Calculated properties

At the r2SCAN+D4 level, trigonal ordered In$_{0.25}$Al$_{0.75}$N [P3m1, trigonal] shows a calculated energy band gap of 1.83 eV.
At the HSE06@PBE level, a 2D sheet of monoclinic Ag1 I4 In1 [P2/m, monoclinic] (2 layers thick) shows a calculated energy band gap of 1.44 eV.
At the HSE06@PBE level, tetragonal Al1 Nb1 O6 Pb2 [P4/mmm, tetragonal] shows a calculated energy band gap of 2.39 eV.
According to RPBE+D3, the (11$\bar{2}$0) facet of CuPt-ordered Al$_{0.5}$Ga$_{0.5}$As (6.0 Å thin film) has a calculated energy band gap of 0.29 eV.
At the DFT (PBE) level, the (010) facet of orthorhombic O4 Ru1 V1 [Cmmm, orthorhombic] (6.7 Å thin film) shows a calculated energy band gap of 0.00 eV.
At the hybrid DFT (HSE06) level, a 2D sheet of rhombohedral Bi1 Sb1 Se3 [R3m, rhombohedral] (3 layers thick) shows a calculated energy band gap of 0.55 eV.
At the DFT (PBE) level, the (010) surface of HfZrO4 [Pmmn] (7.2 Å film) shows a calculated energy band gap of 3.61 eV.
At the DFT (PBE) level, a 2D sheet of rhombohedral ordered Hf$_{0.5}$Zr$_{0.5}$NCl [R3m, rhombohedral] (2 layers thick) shows a calculated energy band gap of 1.87 eV.
According to HSEsol, monoclinic ordered Li$_{2}$CdSn$_{0.5}$Ge$_{0.5}$S$_{4}$ [Pm, monoclinic] has a calculated energy band gap of 3.18 eV.
According to SCAN, antifluorite potassium bromoplatinate has a calculated energy band gap of 1.40 eV.
At the DFT (PBEsol) level, the (11$\bar{2}$0) facet of rhombohedral C1 N1 Ti1 V1 [R3m, rhombohedral] (8.8 Å thin film) shows a calculated energy band gap of 0.00 eV.
At the hybrid DFT (HSE06) level, monoclinic ordered In$_{0.75}$Ga$_{0.25}$Se [Pm, monoclinic] shows a calculated energy band gap of 1.12 eV.